Relaxed structures from a DFT study of the Zn vacancy at the perfect basal screw dislocation in ZnO (P63mc)

They can include metastable forms and reference structures, such as a clean host or a free molecule. Learned potentials proposed many of the starting structures, and made any amorphous part.

The defect in the dipole's cell (O288Zn287), relaxed in r2SCAN:
575
Lattice="16.8602 -15.5683 1.6174 16.7856 15.5684 -1.618 0 0 12.941" pbc="T T T"
Zn 10.492 8.052 -0.687
O 23.579 7.457 -0.649
Zn 23.59 5.474 -0.545
O 12.36 7.46 -0.48
Zn 21.722 8.096 -0.462
O 21.717 10.076 -0.457
Zn 12.357 10.665 -0.505
O 21.715 4.893 -0.368
Zn 12.367 5.485 -0.403
O 17.973 7.483 -0.375
Zn 16.104 8.1 -0.382
O 16.099 10.076 -0.391
Zn 17.966 10.701 -0.376
O 16.115 4.882 -0.3
Zn 17.983 5.507 -0.281
O 17.953 12.676 -0.297
Zn 16.081 13.297 -0.301
O 12.341 2.282 -0.183
Zn 21.691 2.921 -0.206
O 17.976 2.293 -0.114
Zn 16.107 2.909 -0.121
O 16.138 -0.297 0.131
O 21.661 -0.322 0.11
Zn 18.01 0.321 0.125
Zn 12.382 0.321 0.197
Zn 23.506 0.33 0.206
O 3.934 2.279 0.208
Zn 30.112 2.881 0.217
Zn 16.133 -2.27 0.297
O 12.383 -2.91 0.389
Zn 21.741 -2.285 0.35
O 10.537 -0.301 0.416
O 26.311 2.225 0.421
O 23.58 -2.943 0.519
Zn 7.716 2.86 0.456
Zn 23.604 -4.896 0.6
Zn 10.529 -2.265 0.591
O 7.719 4.84 0.58
O 10.525 -5.515 0.702
Zn 26.389 5.4 0.697
O 27.36 -5.54 0.879
Zn 27.357 -2.285 0.931
O 27.471 -0.405 0.924
Zn 6.795 -4.864 0.989
O 6.784 -2.883 1.021
Zn 9.552 5.477 0.998
O 9.549 7.461 0.95
Zn 24.529 8.064 0.972
O 24.535 4.815 1.064
Zn 13.3 8.081 1.136
O 13.3 10.057 1.12
O 29.222 -2.945 1.232
Zn 4.921 -2.277 1.231
Zn 24.556 2.817 1.173
O 13.307 4.881 1.221
O 15.168 7.476 1.236
O 20.783 7.477 1.157
Zn 18.916 8.101 1.241
O 18.907 10.079 1.241
Zn 15.161 10.704 1.222
Zn 20.776 10.694 1.163
Zn 6.776 0.349 1.293
O 9.489 2.247 1.253
O 18.932 4.882 1.331
Zn 15.176 5.501 1.317
Zn 20.802 5.5 1.269
O 15.136 12.68 1.319
Zn 18.895 13.294 1.321
O 4.933 -0.302 1.439
Zn 29.151 0.279 1.42
O 20.808 2.28 1.444
Zn 13.292 2.912 1.436
O 32.943 -0.3 1.51
Zn 1.168 0.319 1.505
O 15.157 2.291 1.494
Zn 18.94 2.905 1.497
O 18.964 -0.292 1.741
O 24.432 -0.345 1.739
Zn 15.195 0.322 1.745
O 15.203 -13.276 1.761
Zn 18.936 -12.656 1.759
O 13.333 -0.304 1.817
Zn 20.851 0.309 1.789
Zn 4.877 2.91 1.828
O 18.949 -10.683 1.922
Zn 15.192 -10.072 1.943
O 15.192 -2.897 1.914
Zn 18.952 -2.266 1.906
O 29.21 2.242 1.856
Zn 20.815 -10.064 1.999
O 15.195 -8.095 2.012
Zn 18.95 -7.458 2.003
O 18.95 -5.484 1.994
Zn 15.194 -4.872 2.006
O 20.818 -2.886 1.995
Zn 13.325 -2.274 2.001
Zn 9.547 0.336 2.023
O 6.711 2.251 2.047
O 13.331 -10.713 2.057
O 20.812 -8.091 2.094
Zn 13.324 -7.488 2.115
O 13.331 -5.51 2.115
Zn 20.821 -4.862 2.067
Zn 24.555 -2.217 2.104
Zn 27.318 2.657 2.052
O 24.529 -5.538 2.229
O 9.57 -2.894 2.211
Zn 6.762 5.466 2.202
O 9.591 -8.171 2.317
Zn 24.54 -7.513 2.271
Zn 9.584 -4.869 2.31
O 27.31 4.687 2.317
Zn 26.379 -4.946 2.467
O 26.364 -2.958 2.518
O 7.736 -5.519 2.599
Zn 7.74 -2.249 2.642
O 10.509 4.863 2.616
O 23.592 7.428 2.591
Zn 10.484 8.115 2.562
Zn 23.626 5.443 2.693
Zn 12.383 10.666 2.737
O 3.977 -2.896 2.846
Zn 30.135 -2.253 2.828
Zn 12.361 5.51 2.834
O 12.345 7.49 2.76
Zn 21.738 8.088 2.77
O 16.093 10.086 2.845
O 21.724 10.068 2.775
O 7.789 -0.277 2.869
O 23.683 2.271 2.892
Zn 10.486 2.902 2.87
O 16.115 4.884 2.934
O 21.755 4.86 2.879
Zn 17.982 5.506 2.942
O 17.97 7.483 2.855
Zn 16.103 8.108 2.852
Zn 17.965 10.701 2.857
O 17.947 12.677 2.936
Zn 16.082 13.306 2.934
O 12.339 2.282 3.049
Zn 21.792 2.876 3.043
O 2.115 -0.302 3.119
O 30.086 -0.289 3.087
Zn 3.98 0.331 3.064
Zn 31.972 0.326 3.112
O 17.976 2.293 3.106
Zn 16.109 2.912 3.108
Zn 18.014 0.323 3.349
O 18.002 -13.283 3.376
Zn 16.14 -12.655 3.377
O 16.144 -0.298 3.361
O 21.842 -0.267 3.402
Zn 12.381 0.321 3.429
Zn 23.818 0.292 3.427
O 3.933 2.282 3.442
Zn 30.145 2.985 3.43
Zn 18.014 -10.055 3.537
O 18.006 -2.885 3.524
Zn 16.136 -2.271 3.526
O 16.149 -10.683 3.554
O 21.754 -10.687 3.616
O 18.01 -8.081 3.62
Zn 16.144 -7.457 3.617
O 16.143 -5.483 3.621
Zn 18.011 -4.859 3.608
O 12.384 -2.905 3.619
Zn 21.789 -2.237 3.589
O 10.537 -0.302 3.648
Zn 12.346 -10.114 3.66
O 12.372 -8.13 3.722
Zn 21.758 -7.468 3.705
O 21.765 -5.492 3.682
Zn 12.389 -4.877 3.724
Zn 7.716 2.864 3.69
Zn 23.622 -4.844 3.842
O 23.648 -2.873 3.782
Zn 10.529 -2.265 3.822
O 7.721 4.843 3.814
O 23.612 -8.122 3.9
Zn 10.522 -7.479 3.917
O 10.527 -5.506 3.928
O 26.633 2.068 3.921
Zn 26.412 5.466 3.896
O 27.344 -5.449 4.139
Zn 27.312 -2.653 4.117
Zn 6.799 -4.864 4.212
Zn 9.551 5.49 4.229
O 9.547 7.474 4.178
Zn 24.528 8.091 4.198
O 6.785 -2.884 4.251
O 24.59 4.794 4.329
O 29.18 -2.889 4.446
O 27.159 0.712 4.363
O 13.305 4.884 4.448
O 20.78 7.476 4.381
Zn 13.295 8.1 4.38
O 13.294 10.08 4.361
Zn 20.777 10.695 4.389
Zn 4.922 -2.275 4.464
Zn 6.775 0.351 4.526
O 9.488 2.246 4.484
Zn 15.172 5.508 4.547
Zn 20.793 5.499 4.477
O 15.161 7.484 4.467
Zn 18.914 8.102 4.47
O 18.907 10.079 4.472
Zn 15.157 10.718 4.462
O 15.119 12.695 4.544
Zn 29.191 0.545 4.629
Zn 24.505 2.843 4.555
O 18.924 4.889 4.56
Zn 18.894 13.297 4.552
O 4.932 -0.302 4.672
O 32.932 -0.291 4.726
Zn 1.16 0.324 4.733
O 15.155 2.292 4.72
O 20.792 2.297 4.653
Zn 13.29 2.915 4.665
Zn 18.925 2.914 4.716
O 15.199 -13.274 4.998
Zn 18.937 -12.651 4.992
O 13.332 -0.304 5.048
O 18.972 -0.29 4.963
Zn 15.193 0.322 4.972
Zn 20.851 0.332 4.98
O 15.194 -2.893 5.143
Zn 18.96 -2.264 5.132
O 29.275 2.457 5.125
Zn 4.877 2.914 5.061
O 18.95 -10.678 5.155
Zn 20.815 -10.055 5.231
Zn 15.226 -10.036 5.166
O 15.208 -8.066 5.24
Zn 18.948 -7.457 5.236
O 18.953 -5.481 5.225
Zn 15.199 -4.868 5.236
O 20.829 -2.885 5.203
Zn 13.326 -2.275 5.234
O 24.624 -0.255 5.225
O 13.353 -10.63 5.273
O 20.813 -8.082 5.324
Zn 13.332 -7.473 5.321
O 13.334 -5.497 5.338
Zn 20.822 -4.861 5.292
Zn 9.546 0.334 5.255
O 6.709 2.251 5.278
O 9.571 -2.89 5.442
Zn 24.554 -2.223 5.404
Zn 6.763 5.476 5.433
O 9.593 -8.127 5.535
Zn 24.546 -7.475 5.509
O 24.552 -5.49 5.473
Zn 9.589 -4.864 5.543
Zn 27.458 3.052 5.506
O 27.363 4.98 5.559
O 7.736 -5.5 5.831
Zn 26.388 -4.878 5.792
O 26.413 -2.849 5.805
O 10.508 4.861 5.843
O 23.584 7.461 5.813
Zn 10.487 8.096 5.801
Zn 7.74 -2.249 5.873
Zn 23.599 5.489 5.917
O 12.349 7.478 5.993
Zn 21.721 8.099 5.997
O 21.72 10.078 6.007
Zn 12.353 10.716 5.977
O 3.975 -2.895 6.077
Zn 30.12 -2.216 6.065
O 7.788 -0.276 6.101
O 23.53 2.258 6.15
Zn 10.484 2.899 6.1
O 21.731 4.894 6.106
Zn 12.362 5.502 6.067
O 17.967 7.489 6.086
Zn 16.099 8.111 6.084
O 16.095 10.088 6.074
Zn 17.966 10.702 6.089
O 30.079 -0.243 6.217
Zn 26.255 0.463 6.152
O 16.108 4.887 6.164
Zn 17.975 5.513 6.17
O 17.946 12.679 6.165
Zn 16.075 13.299 6.167
O 2.111 -0.3 6.345
Zn 3.977 0.332 6.295
Zn 31.979 0.328 6.342
O 12.338 2.281 6.279
O 17.967 2.295 6.329
Zn 16.099 2.914 6.337
Zn 21.684 2.925 6.291
O 18 -13.278 6.608
Zn 16.139 -12.647 6.614
O 16.14 -0.296 6.589
O 21.733 -0.306 6.641
Zn 18.009 0.325 6.567
O 18.009 -2.885 6.747
Zn 12.379 0.319 6.66
O 3.933 2.283 6.674
O 16.146 -10.674 6.789
O 21.755 -10.682 6.848
Zn 18.016 -10.054 6.772
Zn 18.013 -4.858 6.839
Zn 16.137 -2.27 6.756
Zn 21.745 -2.281 6.835
Zn 23.558 0.337 6.783
Zn 30.201 2.978 6.767
Zn 12.457 -10.02 6.913
O 18.009 -8.08 6.853
Zn 21.756 -7.467 6.94
Zn 16.144 -7.447 6.858
O 16.143 -5.474 6.857
O 21.756 -5.488 6.917
O 12.386 -2.907 6.851
O 10.536 -0.304 6.881
Zn 7.715 2.858 6.921
O 12.405 -8.051 6.961
Zn 12.394 -4.882 6.958
O 23.621 -2.871 7.03
O 26.301 2.353 6.95
O 7.717 4.835 7.043
O 23.613 -8.112 7.127
Zn 23.612 -4.851 7.095
Zn 10.53 -2.269 7.057
Zn 10.53 -7.475 7.155
O 10.528 -5.495 7.162
Zn 26.364 5.537 7.175
O 27.353 -5.488 7.378
Zn 6.794 -4.854 7.445
O 9.544 7.45 7.411
Zn 24.506 8.113 7.438
O 6.784 -2.875 7.484
Zn 27.351 -2.232 7.461
Zn 9.549 5.471 7.463
O 27.339 -0.266 7.609
O 24.534 4.886 7.552
O 20.774 7.494 7.616
Zn 13.292 8.103 7.611
O 13.291 10.078 7.584
Zn 20.775 10.7 7.625
O 29.204 -2.877 7.679
Zn 4.92 -2.274 7.696
O 9.489 2.242 7.717
Zn 24.523 2.914 7.731
O 13.305 4.876 7.68
Zn 20.776 5.521 7.716
O 15.16 7.484 7.7
Zn 18.904 8.108 7.705
O 18.905 10.085 7.705
Zn 15.156 10.703 7.698
Zn 6.776 0.347 7.76
O 18.91 4.897 7.792
Zn 15.168 5.509 7.78
O 15.143 12.676 7.785
Zn 18.892 13.293 7.785
O 4.931 -0.3 7.902
Zn 29.181 0.353 7.898
O 20.741 2.293 7.899
Zn 13.287 2.908 7.899
O 32.931 -0.298 7.951
Zn 1.16 0.317 7.966
O 15.153 2.29 7.953
Zn 18.882 2.925 7.956
O 15.234 -13.278 8.25
Zn 18.936 -12.653 8.227
O 18.925 -0.298 8.201
Zn 15.187 0.319 8.2
Zn 20.783 0.337 8.24
O 13.326 -0.306 8.28
O 29.162 2.309 8.312
Zn 4.877 2.908 8.294
O 18.947 -10.68 8.392
Zn 15.243 -10.032 8.416
O 15.195 -2.889 8.376
Zn 18.934 -2.27 8.373
O 24.608 -0.26 8.416
O 13.371 -10.629 8.547
Zn 20.815 -10.059 8.465
O 15.213 -8.062 8.481
Zn 18.944 -7.461 8.472
O 18.942 -5.486 8.461
Zn 15.204 -4.862 8.475
Zn 20.812 -4.873 8.537
O 20.8 -2.898 8.45
Zn 13.324 -2.277 8.467
Zn 9.547 0.328 8.49
O 6.71 2.248 8.513
O 20.81 -8.086 8.556
Zn 13.343 -7.451 8.587
O 13.337 -5.478 8.584
Zn 27.322 2.943 8.58
Zn 24.55 -7.481 8.745
O 24.556 -5.501 8.704
O 9.571 -2.887 8.679
Zn 24.559 -2.239 8.653
Zn 6.761 5.46 8.664
O 9.581 -8.062 8.783
Zn 9.589 -4.865 8.779
O 27.338 4.903 8.771
Zn 26.405 -4.861 9.004
Zn 10.488 8.076 9.028
O 7.728 -5.479 9.068
O 26.394 -2.886 9.052
Zn 7.739 -2.251 9.111
O 10.511 4.848 9.078
O 23.571 7.483 9.056
Zn 23.573 5.507 9.165
O 12.354 7.465 9.224
Zn 21.71 8.111 9.24
O 21.714 10.089 9.246
Zn 12.349 10.69 9.211
O 3.976 -2.891 9.31
Zn 30.135 -2.26 9.32
O 7.788 -0.276 9.338
Zn 26.344 0.342 9.293
O 23.511 2.269 9.319
Zn 10.487 2.887 9.335
O 21.708 4.902 9.339
Zn 12.365 5.491 9.301
O 17.969 7.489 9.323
Zn 16.098 8.103 9.32
O 16.099 10.077 9.309
Zn 17.967 10.701 9.327
O 16.104 4.887 9.398
Zn 17.97 5.515 9.411
O 17.958 12.675 9.404
Zn 16.086 13.295 9.406
O 30.132 -0.291 9.498
Zn 3.983 0.329 9.528
O 12.343 2.275 9.518
Zn 21.679 2.931 9.513
O 2.119 -0.303 9.575
Zn 31.996 0.319 9.587
O 17.949 2.297 9.574
Zn 16.082 2.915 9.576
O 18.013 -13.285 9.85
O 16.113 -0.3 9.827
Zn 17.974 0.327 9.807
Zn 16.16 -12.651 9.872
O 21.733 -0.302 9.854
Zn 12.383 0.313 9.899
O 3.938 2.28 9.913
Zn 30.115 2.902 9.948
O 16.155 -10.679 10.035
Zn 18.022 -10.054 10.014
O 17.991 -2.893 9.988
Zn 16.124 -2.271 9.998
Zn 23.574 0.355 9.989
O 21.75 -10.689 10.082
O 18.009 -8.081 10.092
Zn 16.143 -7.454 10.107
O 16.135 -5.481 10.099
Zn 18.006 -4.866 10.079
O 12.388 -2.897 10.092
Zn 21.735 -2.276 10.071
O 10.537 -0.304 10.119
O 26.294 2.259 10.128
Zn 12.409 -10.036 10.159
O 12.392 -8.065 10.202
Zn 21.755 -7.479 10.175
O 21.752 -5.503 10.151
Zn 12.395 -4.871 10.203
Zn 7.714 2.851 10.157
Zn 23.613 -4.866 10.324
O 23.596 -2.89 10.253
Zn 10.528 -2.269 10.295
O 7.714 4.828 10.279
O 23.609 -8.13 10.354
Zn 10.527 -7.456 10.408
O 10.529 -5.48 10.406
Zn 26.37 5.49 10.395
O 27.356 -5.518 10.598
O 9.545 7.432 10.643
Zn 6.792 -4.851 10.689
O 6.783 -2.872 10.724
Zn 27.34 -2.263 10.7
Zn 9.55 5.454 10.697
Zn 24.513 8.101 10.678
O 27.34 -0.312 10.83
O 24.531 4.856 10.771
Zn 13.298 8.084 10.841
O 13.3 10.056 10.816
O 29.202 -2.908 10.929
Zn 4.917 -2.275 10.934
Zn 24.528 2.875 10.903
O 13.309 4.871 10.919
O 15.168 7.475 10.94
O 20.772 7.494 10.858
Zn 18.903 8.107 10.946
O 18.904 10.083 10.945
Zn 15.16 10.694 10.931
Zn 20.773 10.7 10.869
Zn 6.776 0.344 10.999
O 9.491 2.243 10.956
O 18.905 4.896 11.029
Zn 15.175 5.5 11.023
Zn 20.771 5.52 10.961
O 15.156 12.664 11.021
Zn 18.892 13.294 11.026
O 4.93 -0.3 11.143
O 20.737 2.296 11.126
Zn 13.291 2.903 11.139
O 32.967 -0.302 11.186
Zn 1.184 0.322 11.199
Zn 29.163 0.283 11.17
O 15.158 2.29 11.202
Zn 18.88 2.924 11.193
O 18.9 -0.304 11.425
Zn 20.756 0.336 11.445
O 15.194 -13.279 11.471
Zn 18.943 -12.653 11.468
O 13.329 -0.304 11.525
Zn 15.192 0.319 11.453
O 29.156 2.26 11.545
Zn 4.878 2.905 11.534
O 18.948 -10.682 11.633
Zn 15.208 -10.061 11.649
O 15.192 -2.893 11.622
Zn 18.928 -2.275 11.607
O 24.588 -0.286 11.598
Zn 20.816 -10.066 11.703
O 15.2 -8.085 11.718
Zn 18.944 -7.465 11.712
O 18.936 -5.492 11.698
Zn 15.199 -4.867 11.718
O 20.787 -2.91 11.678
Zn 13.323 -2.275 11.711
Zn 9.547 0.33 11.727
O 13.346 -10.694 11.763
O 20.809 -8.093 11.792
Zn 13.333 -7.465 11.828
O 13.333 -5.491 11.825
Zn 20.808 -4.882 11.768
O 6.712 2.247 11.754
Zn 27.302 2.868 11.759
O 24.547 -5.54 11.929
O 9.571 -2.889 11.92
Zn 24.546 -2.258 11.875
Zn 6.762 5.455 11.902
O 9.581 -8.1 12.017
Zn 24.548 -7.511 11.973
Zn 9.588 -4.866 12.025
O 27.331 4.839 11.992
Zn 26.396 -4.901 12.213
O 7.731 -5.488 12.306
O 26.364 -2.944 12.27
O 10.508 4.855 12.321
Zn 7.739 -2.252 12.35
O 23.521 2.262 12.521
O 3.976 -2.891 12.552
Zn 30.14 -2.273 12.558
O 7.789 -0.278 12.576
Zn 26.29 0.275 12.561
Zn 10.485 2.893 12.575
O 30.201 -0.314 12.734
O 2.115 -0.301 12.824
Zn 3.981 0.328 12.77
Zn 32.032 0.324 12.812
O 18.002 -13.28 13.08
Zn 16.138 -12.652 13.086
Zn 18.009 -10.058 13.249
O 18.001 -2.891 13.236
O 16.142 -10.681 13.267
O 21.752 -10.691 13.321
O 18.007 -8.084 13.331
Zn 16.137 -7.467 13.338
O 16.138 -5.491 13.334
Zn 18.007 -4.866 13.318
Zn 12.396 -10.085 13.379
O 12.387 -8.107 13.435
Zn 21.751 -7.486 13.411
O 21.736 -5.514 13.388
Zn 12.386 -4.884 13.441
O 23.608 -8.135 13.594
Zn 10.52 -7.498 13.647
